{"compound": "In4SnGeS8", "space_group": "R3m", "method": "r2SCAN+rVV10", "E_form [eV atom⁻¹]": -0.6}
{"compound": "La₂AuAl", "space_group": "P2₁/m", "method": "r2SCAN", "Fermi-level density of states [per eV per atom]": 0.66}
{"compound": "CaLa₄Zn₅", "space_group": "P4/mmm", "method": "r2SCAN", "absorptive part of the interband relative permittivity at 3 eV": 7.1, "absorptive part of the interband relative permittivity at 5 eV": 5.1}
{"compound": "Sc₂PdZn", "space_group": "Fm3̄m", "method": "r2SCAN", "nearest-neighbour bond length d(Sc–Pd) [Å]": 2.87, "nearest-neighbour bond length d(Sc–Zn) [Å]": 2.87}
{"compound": "Ba₂BiSe₄", "space_group": "Pbam", "method": "r2SCAN+rVV10", "density of states at the Fermi energy including spin-orbit interaction [per eV per atom]": 0.65}
{"compound": "Ba₂Ga₄AlGe₃", "space_group": "P4̄m2", "method": "r2SCAN", "E_form [eV atom⁻¹]": -0.4}
{"compound": "La₂InN₃", "space_group": "C2/c", "method": "r2SCAN", "energy above the convex hull [meV per atom]": 40, "cohesive energy E_c [eV atom⁻¹]": 5.12, "density [g/cm³]": 6.92}
{"compound": "V2FeNi6", "space_group": "C2/m", "method": "r2SCAN", "μ_0M_s [T]": 0.24, "degree of spin polarisation at the Fermi energy [%]": -37}
{"compound": "ZnGaAl", "space_group": "C2/m", "method": "r2SCAN", "real part of the dielectric constant at a wavelength of 633 nm": -43, "ε_2 at 633 nm": 38}
{"compound": "AgCuAl₂Te₄", "space_group": "I4̄", "method": "GW (G0W0 from r2SCAN)", "Z(VBM)": 0.75, "Z factor at the conduction band edge": 0.79}
{"compound": "RuPtGaAl", "space_group": "Pmmm", "method": "r2SCAN", "reflectivity for light of wavelength 450 nm [%]": 42, "reflectivity for light of wavelength 550 nm [%]": 49, "reflectivity for light of wavelength 633 nm [%]": 48, "reflectivity for light of wavelength 650 nm [%]": 48}
{"compound": "CeRhSi", "space_group": "Pnma", "method": "HSE06", "theoretical smallest direct band-gap energy E_g,dir [eV]": 0.36}
{"compound": "LiLa₄RhO₈", "space_group": "Cmmm", "method": "r2SCAN", "max. atomic-sphere spin moment m_s [μB]": 1.05}
{"compound": "Ba2ZnTeS5", "space_group": "Cmc21", "method": "r2SCAN+rVV10", "E_form [eV atom⁻¹]": -1.3}
{"compound": "Ti₂PdCu₃Al₂", "space_group": "P4̄m2", "method": "r2SCAN", "E_form [eV atom⁻¹]": -0.5}
{"compound": "NaLa₂IrO₆", "space_group": "P2₁/c", "method": "r2SCAN", "effective hole mass along a direction tilted 8° from the c axis [m_e]": 14, "hole effective mass m_h* at 8° from the (100) normal [m_e]": 28}